K2PbNpCl8 [P2/m, #10] by r2SCAN+U -> electric field gradient Vzz at K 1.38 ×10²¹ V/m², asymmetry parameter of the electric field gradient at K 0.50, absolute value of the nuclear quadrupole coupling constant of potassium 2.01 MHz, highest K NQR frequency 1.04 MHz, electric field gradient Vzz at Pb -40.8 ×10²¹ V/m², asymmetry parameter of the electric field gradient at Pb 0.29
RbPuSe4 [P4/nbm] by r2SCAN+rVV10 -> electric field gradient Vzz at Rb -3.35 ×10²¹ V/m², asymmetry parameter of the electric field gradient at Rb 0.00, absolute value of the nuclear quadrupole coupling constant of rubidium 10.8 MHz, highest Rb NQR frequency 5.41 MHz, electric field gradient Vzz at Se 53.9 ×10²¹ V/m², asymmetry parameter of the electric field gradient at Se 0.14
BaMg2RuGa [P4/mmm, #123] by r2SCAN -> electric field gradient Vzz at Ga -17.0 ×10²¹ V/m², asymmetry parameter of the electric field gradient at Ga 0.00, absolute value of the nuclear quadrupole coupling constant of gallium 70.1 MHz, highest Ga NQR frequency 35.1 MHz
Sr4Cu2WMoO12 [P4/m] by r2SCAN+U -> electric field gradient Vzz at Sr -3.53 ×10²¹ V/m², asymmetry parameter of the electric field gradient at Sr 0.05, absolute value of the nuclear quadrupole coupling constant of strontium 26.0 MHz, highest Sr NQR frequency 4.34 MHz, electric field gradient Vzz at W -5.06 ×10²¹ V/m², asymmetry parameter of the electric field gradient at W 0.14
NaCuZrS3 [Cmcm, #63] by r2SCAN -> electric field gradient Vzz at Na 0.28 ×10²¹ V/m², asymmetry parameter of the electric field gradient at Na 0.12, absolute value of the nuclear quadrupole coupling constant of sodium 0.696 MHz, highest Na NQR frequency 0.349 MHz, electric field gradient Vzz at Cu 0.60 ×10²¹ V/m², asymmetry parameter of the electric field gradient at Cu 0.67
Y4AuSe2S [P2/m] by r2SCAN -> electric field gradient Vzz at S -1.50 ×10²¹ V/m², asymmetry parameter of the electric field gradient at S 0.97, absolute value of the nuclear quadrupole coupling constant of sulfur 2.51 MHz, highest S NQR frequency 1.44 MHz
Ca4SnAs [P4/mmm] by r2SCAN -> electric field gradient Vzz at Ca -1.10 ×10²¹ V/m², asymmetry parameter of the electric field gradient at Ca 0.68, absolute value of the nuclear quadrupole coupling constant of calcium 1.09 MHz, highest Ca NQR frequency 0.222 MHz, electric field gradient Vzz at Sn 2.24 ×10²¹ V/m², asymmetry parameter of the electric field gradient at Sn 0.00
Fr3YbF6 [R-3m, #166] by r2SCAN -> electric field gradient Vzz at F 1.00 ×10²¹ V/m², asymmetry parameter of the electric field gradient at F 0.18
Ta4CoRh5 [P-1, #2] by r2SCAN -> electric field gradient Vzz at Co 1.46 ×10²¹ V/m², asymmetry parameter of the electric field gradient at Co 0.35, absolute value of the nuclear quadrupole coupling constant of cobalt 14.8 MHz, highest Co NQR frequency 3.13 MHz
NaAuBr4 [P21/c, #14] by r2SCAN+rVV10 -> electric field gradient Vzz at Na 0.51 ×10²¹ V/m², asymmetry parameter of the electric field gradient at Na 0.90, absolute value of the nuclear quadrupole coupling constant of sodium 1.28 MHz, highest Na NQR frequency 0.722 MHz
tetragonal tungsten bronze Ba3ZrTa4O15 by r2SCAN -> electric field gradient Vzz at Zr -16.1 ×10²¹ V/m², asymmetry parameter of the electric field gradient at Zr 0.47, absolute value of the nuclear quadrupole coupling constant of zirconium 68.6 MHz, highest Zr NQR frequency 19.8 MHz, electric field gradient Vzz at Ta -14.4 ×10²¹ V/m², asymmetry parameter of the electric field gradient at Ta 0.56
Ba2ZnIn4Ga3 [P-4m2] by r2SCAN -> electric field gradient Vzz at Ba 3.78 ×10²¹ V/m², asymmetry parameter of the electric field gradient at Ba 0.60, absolute value of the nuclear quadrupole coupling constant of barium 21.6 MHz, highest Ba NQR frequency 11.4 MHz, electric field gradient Vzz at Zn -4.19 ×10²¹ V/m², asymmetry parameter of the electric field gradient at Zn 0.00